With r2SCAN, we obtain for Na3Sc4Ti2O8 (sodium scandium titanium oxide) in R-3m a theoretical band gap of 0.00 eV. Calculations on delta′-LiAl3 in Pm-3m with PBE yield a theoretical band gap of 0.00 eV. Calculations on Rb2PaTaSe6 (rubidium protactinium tantalum selenide) in Fm-3m with r²SCAN+rVV10 yield a theoretical band gap of 0.13 eV. Calculations on nickel cobaltite in Imma with HSE06 yield a theoretical band gap of 1.44 eV.